monoclinic SrIr$_2$Sb$_2$ (C2/m, monoclinic), Mössbauer signal from 193Ir nuclei | r2SCAN meta-GGA | Ir Mössbauer shift δ (w.r.t. Ir metal) -1.03 mm/s